Crystal, Symmetry, Theory, Result
YScPd4Zn2, "R-3m, No. 166", r2SCAN meta-GGA, electric field gradient V_zz at Y -5.94 ×10²¹ V/m²; Y-site field-gradient asymmetry parameter 0.00; electric field gradient V_zz at Sc -1.35 ×10²¹ V/m²; Sc-site field-gradient asymmetry parameter 0.00; Sc quadrupolar coupling magnitude 7.17 MHz; highest pure quadrupole resonance frequency of scandium 1.54 MHz
SrAu2In3, "C2/m, No. 12", r2SCAN meta-GGA, average QTAIM charge of Sr 1.42 e; average QTAIM charge of Au -1.13 e; average QTAIM charge of In 0.28 e